Calculations on ScY3S4 (Pm-3m, No. 221) with LDA (remark: doubtful: it includes the strain energy of another functional's geometry) yield an energy of mixing from ScS and YS in the Fm-3m structure of 30.82 meV/atom.